Calculated properties

a Si vacancy near the interface of HfO2/SiO2 on Si0.75Ge0.25(001) strained to Si, 3.1 Å into the Si0.75Ge0.25 from interface 1, the upper (001) face of Si0.75Ge0.25 against SiO2 | HSE (remark: one site in one model; shallow levels aren't counted; the defect moves or rebonds away from this site) | charge state stable throughout the band gap of Si₀.₇₅Ge₀.₂₅: -4 e
an O vacancy near the interface of SiO2 on Si0.75Ge0.25(110) strained to Si, 0.6 Å into the amorphous SiO2 from interface 2, at a site bonded to 2 Si | TASK (remark: one site in one model; shallow levels aren't counted) | charge state stable throughout the band gap of Si₀.₇₅Ge₀.₂₅: 0.00 e